First-principles data

SevenNet-l3i5 (machine-learned potential) predicts that Ba3Sr3ZrO8 [C2/m, No. 12] has a bulk elastic modulus of 77 GPa.
MS-PBEl gives ordered Pt3Si0.5Ge0.5 [Cm, No. 8] (remark: doubtful: it includes the strain energy of another functional's geometry) a formation energy referenced to the C2/m phases of Pt3Si and Pt3Ge of 4.286 meV/atom.
DFT (r2SCAN) predicts that a (100)-oriented Mg2ZrRh surface [I4/mmm, No. 139] (4.3 Å film) has a surface energy of 1.25 J m⁻².
HSEsol predicts that neutral V_{Ca} in CaZnIn [Pnma, No. 62] (24-atom cell) has a DOS within ~0.4 eV of EF of 0.372 states/eV per atom.
DFT (PBEsol) gives a (11-20)-oriented Ti2GaC surface [R3m, No. 160] (6.1 Å film) a surface energy of 2.50 J m⁻².
DFT (r2SCAN) gives MgZr3Ru4 [C2/m, No. 12] a cell length a of 7.915 Å, a lattice constant b of 4.574 Å, a length of lattice vector c of 7.826 Å, a density ρ of 8.747 g cm⁻³, an average nearest-neighbor distance of 2.734 Å and a mean Ru–neighbor distance (8 nearest neighbors) of 2.789 Å.
HSE06+D3(BJ) gives neutral S_{Se} (next to 3 Hf) in HfTaS2Se2 [P3m1, No. 156] (24-atom cell) a DOS within ~0.4 eV of EF of 0.289 states/eV per atom.
DFT (r2SCAN) predicts that BaHAt [P4/nmm, No. 129] has a hole effective mass (harmonic mean over directions) of 0.593 m0.
DFT (r2SCAN) predicts that the (100) surface of MgBiS2Br [C2/m] (18.9 Å film) has a conduction band minimum below the vacuum level of 3.85 eV.
DFT (r2SCAN) predicts that a (110)-oriented TiV2 surface [I4/mmm, No. 139] (4.3 Å film) has an average nearest-neighbor distance of 2.336 Å, a separation of the film's two opposite outermost atomic planes of 2.106 Å and a minimum distance between any two atoms of 2.232 Å.
hybrid DFT (HSE06) gives a (10-10)-oriented Zr6RuIn surface [R-3, No. 148] (4.7 Å film) a work function φ of 3.41 eV.
vdW-DF3-opt2 predicts that the (010) surface of In2AlSb3 [Imm2] (6.8 Å film) (remark: doubtful: it includes the strain energy of another functional's geometry) has a surface energy of 0.53 J m⁻².
PET-MAD-S 1.6 (machine-learned potential) gives neutral Ar_{i} in LaRhGa6 [P4/mmm, No. 123] (32-atom cell, from the pure elements) a defect formation energy of 5.77 eV.
hybrid DFT (HSE06) gives MnCo4Ni4 [I4/mmm, No. 139] a magnetization M of 1.62 μB per atom.
DFT (PBEsol) predicts that a (001)-oriented IrCo6Ni5 surface [Immm, No. 71] (5.2 Å film) has a work function φ of 4.85 eV.
BLYP predicts that Cu substituting for Ni (site 1 of 8) in MnFe3Co4Ni8 [Pmm2] (12.5% Cu) has a DOS within ~0.4 eV of EF of 0.876 states/eV per atom, a spin polarization near EF of -31.91 %, a total magnetization of the cell of 21.77 μ_B and a largest on-site spin moment of 3.084 μ_B.